Simulation summary

At the HSE06 level, the (10-10) face of LaCu3Ge2 [P6_3/mmc] (3.5 Å film) (remark: doubtful: it includes the strain energy of another functional's geometry) shows a surface energy per unit area of 1.14 J m-2. At the r²SCAN level, a neutral Zr-site vacancy (site 2 of 2) in Zr3Pt4Sb4 [I-42m] (33-atom cell) shows an avg. 1NN radial relaxation around the defect (+ outward, − inward) of 0.076 Å and a maximum displacement of a host atom from its unrelaxed position of 0.117 Å. At the HSE06 level, a neutral Si-site vacancy (site 2 of 6) in Si6CGe5 [Pm] (24-atom cell) shows a DOS near E_F (about ±0.4 eV) of 0.129 states/eV per atom. According to PBEsol+DMFT, ordered Zr0.5Ti0.5GeTe [P4mm] has a largest long-lived d-shell local moment in the paramagnetic state of 0.108 μB, a max. d-shell μ_inst of 1.617 μB and a quasiparticle mass enhancement 1/Z of 1.084. At the MACE-MPA-0 (machine-learned potential) level, a neutral Te-site vacancy (site 1 of 4) in ordered ZnSe0.5Te0.5 [R3m] (48-atom cell, from the pure elements) shows an E_form of 3.16 eV. At the HSE06 level, the (110) face of Tl4ZrTe4 [C2/m] (16.2 Å film) shows a surface energy per unit area of 0.24 J m-2. According to r²SCAN, a neutral H interstitial in LaScCu4 [P6/mmm] (24-atom cell) has a DOS near E_F (about ±0.4 eV) of 0.652 states/eV per atom. According to r²SCAN, an As dopant on a Si site (8-fold site) in Nb5Si4 [P6_3/mcm] (1 in 16) has an a-axis lattice constant of 7.831 Å, a lattice constant c of 5.341 Å, an average of the 8 shortest interatomic distances from the doping site of 2.581 Å and a per-atom volume change ΔV/V_0 of 0.550 %. At the HSEsol level, TiPd3 [I4/mmm] shows a computed band gap of 0.00 eV. At the r²SCAN level, the (11-20) face of BaNiGa2 [R-3m] (8.3 Å film) shows a WF of 2.98 eV. At the HSE06 level, K2SCl4Br2 [I4/m] shows a computed E_g^dir of 2.948 eV. According to r²SCAN, ordered BaMgSi0.75Ge0.25 [Pm] has a V/N of 27.9 Å³/atom. At the PBEsol level, Y4HfN5 [I4/m] shows a computed band gap of 0.00 eV. According to vdW-DF2, a 2D sheet of InGaSSe2 [R3m] (1 layer) (remark: doubtful) has a CBM depth below vacuum of 5.23 eV. According to r²SCAN, Cd4STe3 [Pmm2] has an a-axis lattice constant of 4.518 Å, a b-axis lattice constant of 9.064 Å and a lattice constant c of 6.348 Å. At the PBEsol level, a Cr dopant on a Mo site (15-fold site) in Mo4Ni3 [Cmmm] (1 in 16) shows a substitution energy E_sub of 0.58 eV.